DFT results

Compound  Symmetry  Case  Theory  Remark  ΔE_sub [eV]
YFrO2  P6_3/mmc  nitrogen substituting for oxygen (NO), 1/16 substitution  r2SCAN meta-GGA  -  5.5
GaCo2Fe  Fm-3m  mercury substituting for gallium (HgGa), 1/8 substitution  r2SCAN meta-GGA  -  2.6
rock-salt zirconium carbide  Fm-3m  sulfur substituting for carbon (SC), 1/16 substitution  DFT-LDA  doubtful: it includes the strain energy of another functional's geometry  -1.8
SbS2  C2/m  tin substituting for antimony (SnSb) (site 2 of 2), 1/12 substitution  SevenNet-0+D3(BJ) (machine-learned potential)  -  -0.3
RhNb3  Pm-3n  tantalum substituting for niobium (TaNb), 1/24 substitution  N12  doubtful: it includes the strain energy of another functional's geometry  0.0
CaAu2AgZn2  P-3m1  Hg substituting for Zn, 1 in 12  r2SCAN+D3(BJ)-ATM  -  0.3
BiCu2O4  C2/c  tellurium substituting for bismuth (TeBi), 1/4 substitution  GGA-PBEsol  doubtful: it relaxed to a cell whose proportions differ from the given one's by over 8%  1.0
Cu2BaP2  Cmme  tellurium substituting for phosphorus (TeP) (4-fold site), 1/12 substitution  r2SCAN+SOC  doubtful: it includes the strain energy of another functional's geometry  0.4